Formula	Space group	System	Functional	Remark	Result
Rb2KNaPb4Sb4	Cm	-	r²SCAN	-	V/N 38.3 Å3/atom
NbMo2RuN4	P3m1	neutral Nb vacancy, 32-atom cell	r²SCAN	-	mean density of states in a window of roughly ±0.4 eV centred on EF 0.505 states/eV per atom
potassium fluorogermanate (K2GeF6)	Fm-3m	(1 1 1) slab, 14.2 Å thin film	HSE	-	average nearest-neighbor distance 2.044 angstrom; height difference between the highest and lowest nuclei in the film 11.65 angstrom; shortest nearest-neighbor distance 1.793 angstrom
Pd2Au3CuSn6(1 1 0) slab	C2/m	4.1 Å thin film	HSE	-	mean density of states in a window of roughly ±0.2 eV centred on EF 0.429 states/eV per atom
Be3HgTe4	P-43m	-	HSE	-	V/N 25.3 Å3/atom
manganese metal (Mn)	Cmcm	(0 1 0) slab, 13.7 Å thin film	BEEF-vdW	-	mean density of states in a window of roughly ±0.2 eV centred on EF 1.427 states/eV per atom
HfNb2P(0 1 0) slab	Cmcm	14.7 Å thin film	TM	-	calculated band gap 0.00 eV
Sc4Rh2CuZn	R-3m	neutral V_Sc (8-fold site), 32 atoms per supercell	BEEF-vdW	-	mean density of states in a window of roughly ±0.4 eV centred on EF 0.706 states/eV per atom
CuZnBi	Cmcm	-	rVV10	-	V/N 21.1 Å3/atom
W5Ag3(1 0 0) slab	Immm	5.0 Å thin film	rev-vdW-DF2	doubtful: the cell's symmetry or starting geometry may have kept it from a lower structure	mean density of states in a window of roughly ±0.2 eV centred on EF 1.014 states/eV per atom
Fe4PdNi5	Pmmm	-	DFT-LDA	-	net spin moment 1.41 μB per atom
MgYNiCu	F-43m	-	GGA-PBEsol	-	calculated band gap 0.00 eV
HfZr2Ga2	P4/mbm	(100) surface, 3.6 Å film	GGA-PBEsol	-	surface energy 2.28 J/m²
KRhSe2(11-20) slab	R3m	9.6 Å thin film	WC	-	electron affinity 3.27 eV
magnesium iodide (MgI2)	P3m1	sheet, 1L nanosheet	r²SCAN+D3(BJ)+SOC	-	electron effective mass m* 0.40 mₑ
Hg2Zn3SeTe4	R3m	-	PET-MAD-S 1.6 (machine-learned potential)	-	B0 45 GPa